PBEsol gives orthorhombic MgCdHgTe3 (010) (Imm2) (thickness t = 4.6 Å) a conduction band minimum below the vacuum level of 3.75 eV.

PBE predicts that tetragonal CeNi2SiGe (100) (I4mm) (thickness t = 4.1 Å) has a surface energy of 1.44 J m⁻².

r2SCAN predicts that a W atom occupying a Nb lattice site (W_Nb) in A15 Nb3Al (1 out of 24) has a density of states N(E) averaged over approximately E_F ± 0.4 eV of 1.156 states/eV per atom.

r2SCAN gives a neutral vacancy on the Si sublattice (V_Si) (site 3 of 7) in trigonal ordered Ge0.125Si0.875 (P3m1) (32-atom host supercell) (remark: doubtful: the cell, or its vacuum, may be too small for this result) a theoretical maximum gap around the Fermi energy of 0.678 eV and a theoretical energy separation between the highest filled and lowest empty states of 0.678 eV.

PBEsol predicts that cubic ReSTe (001) (F-43m) (thickness t = 15.1 Å) has a surface energy of 0.65 J m⁻².

LDA gives MgAgAs-type ScAuSn (110) (thickness t = 11.5 Å) a work function Φ of 4.14 eV.

HSE06@PBE predicts that a neutral vacancy on the Ca sublattice (V_Ca) in hexagonal KCaCO3F (P-6m2) (28-atom host supercell) has a theoretical maximum gap around the Fermi energy of 6.319 eV and a theoretical energy separation between the highest filled and lowest empty states of 0.483 eV.

LDA gives cubic Rb2SnI6 (remark: doubtful) a G_H of 5.86 GPa, a VRH Young's modulus of 16.27 GPa, an elastic modulus C11 of 26.12 GPa, an elastic modulus C12 of 23.17 GPa, an elastic modulus C44 of 13.28 GPa and a Poisson's ratio from the Hill-averaged bulk and shear moduli of 0.388.

r2SCAN predicts that a Bi atom occupying a Si lattice site (Bi_Si) (site 2 of 2) in tetragonal ordered Ge0.5Si2.5N4 (I-4) (1 out of 20) has a total spin magnetic moment of the cell of 1 μ_B and a maximum local spin moment of 0.145 μ_B.

PBEsol gives orthorhombic In3PSb2 (010) (Imm2) (thickness t = 20.1 Å) a theoretical minimum direct band gap of 0.162 eV.

BLYP predicts that a neutral vacancy on the Ga sublattice (V_Ga) (site 1 of 2) in defect chalcopyrite CdGa2Se4 (I-4) (35-atom host supercell) (remark: doubtful) has a total spin magnetic moment of the cell of 0.999 μ_B.

LDA gives a neutral vacancy on the In sublattice (V_In) (4-fold site) in orthorhombic Ba2In2O5 (Ima2) (36-atom host supercell) (remark: doubtful: the moment doesn't fit the electron count, so bands are partly filled on this k-mesh) a total spin magnetic moment of the cell of 2.852 μ_B and a maximum local spin moment of 0.611 μ_B.